Simulation summary

Task: estimate the DFT (r2SCAN) result for NbLi₂O₃ (Immm, #71).
Answer: mean atomic volume 9.1 Å³/atom

Task: estimate the DFT (r2SCAN) result for In₂LiI₃ (Pnma, #62).
Answer: mean atomic volume 37.9 Å³/atom